- CaK₂Si₄ [R3m, No. 160]: DFT (r2SCAN) net magnetization 0.00 μB per atom
- magnesium silicon nitride [R3̄m, No. 166]: the RPA on formation and cohesion (on PBEsol's orbitals) ΔE_f^RPA -1.01 eV atom⁻¹, RPA cohesive energy 4.85 eV atom⁻¹
- BaCaPb [P63/mmc]: DFT (r2SCAN) density 5.57 g/cm^3, decomposition energy (negative if stable) 89 meV atom⁻¹, atomization energy per atom 3.01 eV atom⁻¹, density of states at the Fermi level 0.08 per eV per atom
- high-temperature barium metasilicate: DFT (r2SCAN) density 4.41 g/cm^3, decomposition energy (negative if stable) 15 meV atom⁻¹, atomization energy per atom 6.27 eV atom⁻¹ [observed: density 4.4 g/cm³ (given as specific gravity)]
- UO₂(OH)₂·H₂O [Pnc2, No. 30]: r2SCAN+D4 cell volume per atom 11.4 Å³ per atom
- CoTi₄Si₃ [I4/mcm, No. 140]: the learned potential PET-OMATPES, at its own relaxed structure and not DFT's mean atomic volume of the MLFF-optimized structure 14.07 Å³ per atom, ML-potential energy of formation for structures optimised with the same potential -0.734 eV atom⁻¹, MLIP energy above competing phases (MLIP-relaxed structures) 61 meV atom⁻¹
- LiDFP [C2/m, No. 12]: rev-vdW-DF2 formation energy -2.58 eV atom⁻¹
- Al₄SrBaO₈ [Imm2, No. 44]: DFT (r2SCAN) formation energy -3.34 eV atom⁻¹